Simulation summary

compound, space group, system, functional, remark, surface energy [J/m²]
GaLa3C, Pnma, (011)-oriented surface, DFT (r2SCAN), -, 0.78
CuTiHf, P6_3/mmc, (21-30)-oriented surface, DFT (r2SCAN), -, 1.91
PtBe11Se12, Pmna, (100)-oriented surface, DFT (r2SCAN), -, 0.03
Hf5U2Pa2P10, P-1, (010)-oriented surface, DFT (r2SCAN), -, 1.29
HfCs2O3, Pnma, (101)-oriented surface, r2SCAN+rVV10, -, 0.26
MoWC, P2_1/c, (11-2)-oriented surface, DFT (r2SCAN), -, 2.91
Ag24TaO4(PO4)7, I23, (110) surface, DFT (r2SCAN), may be polar, 0.54
Zn4VZr, P6_3mc, (21-30)-oriented surface, DFT (r2SCAN), -, 1.79
In2Ag2SiS6, Cc, (110)-oriented surface, r2SCAN+rVV10, -, 0.48
CuAsTe, Pnma, (010)-oriented surface, DFT (r2SCAN), -, 0.39
Ta2Mo16H3Te24, P-1, (100) surface, DFT (r2SCAN), -, 0.32
Cu6GaGe, P4/mmm, (112) surface, DFT (r2SCAN), -, 1.12